First-principles data

[vdW-DF] Ta₃HfMn₂Sb₂ (space group Pm): D(E) averaged from about 0.4 eV below to about 0.4 eV above E_F = 0.694 states/eV per atom, spin polarization near the Fermi level = 3.50 %, largest local spin magnetic moment μ_spin = 1.979 μ_B